Calculated properties

[r2SCAN] tetragonal (P42/nmc) Hf0.5Zr0.5O2 with Sc on 6.25% of the cation sites and compensating vacancies on 1.56% of the O sites, clamped to the polar phase's (111) plane at -1% biaxial strain, in its own lowest orientation, one quasi-random Hf15Zr15Sc2O63 cell (remark: the same calculation in r2SCAN+rVV10 missed its lab check): energy relative to the polar Pca21 film = 32.2 meV per formula unit
[rev-vdW-DF2 with HSE06 band edges] monoclinic Ga₂O₃, substitutional Ni on the Ga site (Ni_Ga), Wyckoff letter i, multiplicity 4, first shell of 6 O, mean neighbour distance 2.00 Å, atoms exchanged with the pure elements (remark: not checked against measurements): formation energy with Fermi level in mid gap = 3.23 eV, most stable charge with Fermi level in mid gap = 0.00 e
[B3LYP-D4/C-PCM] third transition state for Sc–O bond cleavage in Sc(OH)₂(H₂O)-OSc(OH)₂(H₂O) (Sc₂O₃ cluster model) by HF in water, 3 further explicit waters, etchant at 1 mol/L, a path on which the metal first binds the new group; at this point: Sc-O breaks: Sc-O distance (bond to the leaving group) = 2.833 Å, magnitude of the imaginary frequency = 133 cm-1
[HSE06-D3//r2SCAN+rVV10] AlMe3 adsorbed on bare Si0.5Ge0.5(100), with buckled dimers (p(2×2)), coverage 0.82 per nm², reacted: split into AlC2H6 (on Ge and Si) and CH3 (on Si), 1 Al-C bond opened (remark: the same calculation in r2SCAN+rVV10 missed its lab check; one random arrangement of the alloy; counts from the monomer, though the vapour can be largely dimers): reactive adsorption energy from the gas (negative if exothermic) = -2.54 eV
[PBEsol] fcc Cu symmetric tilt Σ5 (310)/[001] GB with Zn solute, Γ = 1/0.81 atoms/nm² (remark: only its sign in r2SCAN was checked against measurements): Rice-Wang change in the work of separation per solute atom (negative if embrittling) (solute left where the cleavage finds it) = -0.07 eV
[r2SCAN] amorphous InZnO_x (In/Zn = 1/1), In atom (bonded to 4 O and 1 H; to 5 O without the defect; 1.79 Å from the defect) at interstitial H (charge -1; as H on metal; nearest metals Zn at 1.7 Å, In at 1.8 Å, Zn at 2.7 Å, Zn at 2.8 Å and Zn at 2.8 Å) (remark: such values missed their lab check, which had only other elements; a learned potential made the glass; usually not the lowest form at this charge): quadrupole coupling C_Q of ¹¹⁵In = 320 MHz, field-gradient asymmetry η = 0.25
[CCSD(T)//ωB97X-D3(BJ)] ionizing electron collision that splits a free InBr molecule to give Br + In⁺ + 2e (remark: not checked against measurements): thermochemical threshold energy at 0 K = 9.57 eV
[PBEsol ΔSCF on r2SCAN+rVV10 geometries] TaN(100) (cubic, clean, distorted), N atom (bonded to N and O, and to Ta of the surface) of intact adsorbed N2O, areal coverage of 0.65 per square nanometer (remark: not checked against measurements; the thin slab distorts; the surface is metastable, as it has a lower form; the slab is probably too thin, so it may be 0.4 eV off; at best metastable, as a reacted form is lower): core-level N 1s binding-energy shift (relative to N bonded to N and O in gaseous N2O, after adding the adsorbate-free surface's work function) = -9.26 eV
[r2SCAN+rVV10//rev-vdW-DF2] reaction TaF₅* + Al* → TaF₄* + AlF* on Al-terminated Al₃Ta(110) (remark: the same calculation in rev-vdW-DF2 missed its lab check): activation barrier from the separately adsorbed reactants = 0.82 eV
[LDA on r2SCAN+rVV10 geometries] ferroelectric Pca2_1 ZrO₂(001) film sandwiched between Hf-terminated HfN(111) electrodes under short-circuit conditions, 8 cation layers, rock-salt HfN strained to match the film, abrupt interfaces, single domain, polarization referenced to cubic fluorite (remark: not checked against measurements; a band edge is near the Fermi level in r2SCAN+rVV10, so carriers may spill into the film): out-of-plane electric field in the film (negative if it opposes the polarization) = -3.2 MV/cm
[r2SCAN+rVV10] F-substituted hydroxylated hexagonal La₂O₃(0001) (rearranged OH termination, 7.5 OH replaced per nm²), cell area 1.20 nm²: mean Bader charge before the modification (surface La bonded to 2 F of the added atoms) = 2.15 e, mean Bader charge after the modification (surface La bonded to 2 F of the added atoms) = 2.18 e, mean length of the intact back bonds to O before the modification (surface La bonded to 2 F of the added atoms) = 2.486 Å, mean length of the intact back bonds to O after the modification (surface La bonded to 2 F of the added atoms) = 2.481 Å
[transition-state theory on HSE06-D3(BJ)//r2SCAN+rVV10] a-HfO₂ with an OH site density of 6.7 sites/nm², bis(2,4-dimethylpentadienyl)ruthenium adsorbed, lateral cell area 1.19 nm², under 10 Pa of gas (remark: not checked against measurements; one patch of a glass that a learned potential made): log10 of the equilibrium fractional coverage by the intact molecule, ignoring reactions (250 °C) = 0.0